Simulation summary

DFT-PBEsol gives Cl incorporated on the I sublattice (3-fold site) in Br2I4NbRb2 [C2/m, #12] (site fraction 1/16) a substitution energy of -0.74 eV.
SevenNet-0 (machine-learned potential) gives Pb substituting for Bi in SrBi2Al2O7 [R32] (1 in 8) a substitution energy of 0.83 eV.
DFT-HSE06 predicts that S incorporated on the O sublattice (site 3 of 3) in O6Si2Zr [C2/c, #15] (site fraction 1/24) has a substitution energy of 4.19 eV.
rVV10 gives Br incorporated on the Te sublattice in cobalt(II) telluride (CoTe) [P4/nmm, #129] (site fraction 1/16) a substitution energy of 0.27 eV.
SevenNet-l3i5 (machine-learned potential) predicts that Ti incorporated on the Hf sublattice in BaHfN2 [P4/nmm, #129] (site fraction 1/8) has a substitution energy of 0.41 eV.
DFT-HSE06 predicts that As incorporated on the S sublattice in PdPt3S4 [P4_2/m, #84] (site fraction 1/16) (remark: doubtful: it includes the strain energy of another functional's geometry) has a substitution energy of 1.39 eV.
DFT-r2SCAN predicts that Nb substituting for Mo in Na2MoO4 [Fddd] (1 in 4) has a substitution energy of 1.10 eV.
DFT-PBEsol gives Lu incorporated on the Y sublattice (7-fold site) in Ir2PdY4 [R-3m, #166] (site fraction 1/16) a substitution energy of -0.15 eV.